monoclinic Nb3WSeTe7 (space group Cm) | r2SCAN+rVV10 | density of states within about 0.4 eV of the Fermi energy 0.600 states/eV per atom
Ta8Cr (space group I4/mmm) | r2SCAN+rVV10+SOC | density of states within about 0.4 eV of the Fermi energy 1.212 states/eV per atom
ZrTi3N4 (space group Pmmm), Bi substituting for Ti (site 1 of 2), 1 in 12 | r2SCAN | ΔE_sub 8.24 eV
orthorhombic Fe2Ir (space group Cmcm), (001) slab, 4.0 Å slab | HSE06 (remark: not the ground state; doubtful: it includes the strain energy of another functional's geometry) | E_surf 1.25 J/m^2
orthorhombic Cu2SiS3 (space group Cmc2_1), In replacing Si (In_Si), 1 of 6 replaced | r2SCAN | ΔE_sub 0.45 eV
tetragonal MgAl2O4 (space group I4_1/amd), Pd replacing Mg (Pd_Mg), 1 of 4 replaced | PBEsol | ΔE_sub 7.39 eV
tetragonal Zr2AgS4 (space group I4_1/amd), neutral Zr monovacancy (V_Zr), 28 atoms/cell | HSE12s | density of states within about 0.4 eV of the Fermi energy 0.003 states/eV per atom
BaPtPd2Ga4 (space group R-3m) | PBEsol | density of states within about 0.4 eV of the Fermi energy 0.394 states/eV per atom
monoclinic Mg2Zn3Se3Te2 (space group Cm), neutral Zn monovacancy (V_Zn) (site 3 of 3), supercell size: 30 atoms, reference: pure elements | PBEsol+D3(BJ) (remark: doubtful: it includes the strain energy of another functional's geometry) | energy of formation 2.89 eV
trigonal MnPd2O6 (space group P-31m), neutral O monovacancy (V_O), supercell size: 27 atoms, reference: pure elements | HSE06 (remark: doubtful: it includes the strain energy of another functional's geometry) | energy of formation 1.78 eV
tetragonal Ni2ZrGe2 (space group I4/mmm), Si replacing Ge (Si_Ge), 1 of 10 replaced | r2SCAN | density of states within about 0.4 eV of the Fermi energy 0.618 states/eV per atom
LaPdSn (space group P-62m), (10-10) surface, 19.7 Å film | HSE06 (remark: doubtful: it includes the strain energy of another functional's geometry) | E_surf 1.12 J/m^2